Computed values

## Ru2Al3 (I4/mmm)
r²SCAN results
remark: not checked against measurements
bulk ballistic conductance per area at 300 K (along [1-10]): 0.514 ×10¹⁵ S/m²